DFT results

| Compound | Case | Functional | Remark | Result |
|---|---|---|---|---|
| third saddle point along the reaction coordinate for Ga–O cleavage by HF$_2$⁻ in water (Ga$_2$O$_3$ modeled as a GaF$_2$(H$_2$O)-OGa(OH)$_2$(H$_2$O) cluster) | 3 further explicit waters, etchant at 1 mol/L, a path on which the metal first binds the new group; at this point: Ga-O breaks | B3LYP-D4/C-PCM | - | Ga–O(leaving group) distance 3.015 angstrom; magnitude of the imaginary wavenumber 77 cm⁻¹ |
| third transition state in the aqueous cleavage of the Ga-O bond of Ga(OH)2(H2O)-OGa(OH)2(H2O) (a cluster model of Ga2O3) by HO2⁻ (keeping its O-O bond) | 3 further explicit waters, etchant at 1 mol/L, a path on which the metal first binds the new group; at this point: 2 H transfers | B3LYP-D4/C-PCM | - | Ga–O(leaving group) distance 1.848 angstrom; magnitude of the imaginary wavenumber 804 cm⁻¹ |
| 2nd TS for Ga-O cleavage with HF$_2$⁻(aq) as the etching species and the GaF$_2$(H$_2$O)-OGa(OH)$_2$(H$_2$O) cluster standing in for Ga$_2$O$_3$ | 3 further explicit waters, etchant at 1 mol/L, a path on which the metal first binds the new group; at this point: Ga-F forms | B3LYP-D4/C-PCM | - | Ga–O(leaving group) distance 1.939 angstrom; magnitude of the imaginary wavenumber 45 cm⁻¹; interatomic distance r(Ga-F) for the developing bond 3.348 angstrom; angle between the incoming and leaving groups at the reaction center 71 ° |
| gaseous Ga(OiPr)⁺ | doublet, cation of: isopropoxogallium | ωB97X-D3(BJ) | - | R_Ga–O 1.828 angstrom |
| gaseous Ga(OH) | name: hydroxogallium | ωB97X-D3(BJ) | - | R_Ga–O 1.810 angstrom |
| gaseous GaO | name: gallium monoxide | ωB97X-D3(BJ) | - | R_Ga–O 1.711 angstrom |
| Ga$_2$O$_3$ model cluster Ga(OH)$_2$(H$_2$O)-OGa(OH)$_2$(H$_2$O) at the second transition state of its gallium–oxygen bond scission by NH$_3$ in aqueous medium | 3 further explicit waters, etchant at 1 mol/L, a path on which the metal first binds the new group; at this point: Ga-O breaks | B3LYP-D4/C-PCM | - | Ga–O(leaving group) distance 2.860 angstrom; magnitude of the imaginary wavenumber 92 cm⁻¹ |
| intermediate formed during F⁻-induced Ga–O scission of the Ga$_2$O$_3$ model cluster Ga(OH)$_2$(H$_2$O)-OGa(OH)$_2$(H$_2$O) in water | 3 further explicit waters, etchant at 1 mol/L, a path on which the metal first binds the new group; at this point: with the bond whole and a new group other than water on the metal | B3LYP-D4/C-PCM | - | Ga–O(leaving group) distance 1.893 angstrom; new Ga–F bond length 1.832 angstrom; angle between the newly bound group and the leaving group at the reaction center 106 ° |
| the first intermediate in the aqueous cleavage of the Ga-O bond of Ga(OH)2(H2O)-OSi(OH)3 (a cluster model of a silicate of Ga) by HF with H3O⁺ | 3 further explicit waters, etchant at 1 mol/L, its parts already together, a path on which the metal first binds the new group; at this point: with the bond whole and a new group other than water on the metal | B3LYP-D4/C-PCM | - | Ga–O(leaving group) distance 1.833 angstrom; new Ga–F bond length 1.816 angstrom; angle between the newly bound group and the leaving group at the reaction center 126 ° |
| gaseous GaOBr | name: bromooxogallium | ωB97X-D3(BJ) | - | R_Ga–O 1.642 angstrom; R_Ga–Br 2.211 angstrom; θ(Br–Ga–O) 180 ° |
| first transition state in the aqueous cleavage of the Ga-O bond of Ga(OH)2(H2O)-OZn(OH)(H2O)2 (a cluster model of an oxide of In, Ga, Zn or Sn, such as IGZO or ITO) by oxalic acid | 3 further explicit waters, etchant at 1 mol/L, a path on which the metal first binds the new group; at this point: Ga-O forms | B3LYP-D4/C-PCM | the vibrations don't confirm a saddle | Ga–O(leaving group) distance 1.877 angstrom; magnitude of the imaginary wavenumber 23 cm⁻¹; interatomic distance r(Ga-O) for the developing bond 3.053 angstrom; angle between the incoming and leaving groups at the reaction center 78 ° |
| second intermediate in the aqueous cleavage of the Ga-O bond of Ga(OH)2(H2O)-OSi(OH)3 (a cluster model of a silicate of Ga) by HF2⁻ | 3 further explicit waters, etchant at 1 mol/L, a path on which the metal first binds the new group; at this point: with the bond whole and a new group other than water on the metal | B3LYP-D4/C-PCM | - | Ga–O(leaving group) distance 1.886 angstrom |